compound & space group & case & functional & shortest S···S pair distance d_min [Å] \\
\hline
ordered PtPdTe3.5S0.5 & Pm, No. 6 & middle pair & DFT-PBEsol & 3.987 \\